When Na3AgF4 (space group Pm-3m, No. 221) is calculated with PBEsol, the me* is 0.49 m_e.

When ordered CdIn0.5Ga1.5S4 (space group C2, No. 5) is calculated with r2SCAN+D3(BJ), the me* is 0.24 m_e.